Simulation summary

Hf2CoNiSi2Ge2 (#6) / LDA (remark: doubtful: it includes the strain energy of another functional's geometry) / ΔE_mix vs. Pm Hf2CoNiSi4 and Pm Hf2CoNiGe4 14.34 meV atom⁻¹